hybrid DFT (HSE06) run on scandium rhodium germanide ScRhGe (Pnma), Y-for-Sc substitution, 1/8 substitution finished: density of electronic states g(E) within roughly 0.4 eV on either side of the Fermi level = 0.260 states/eV per atom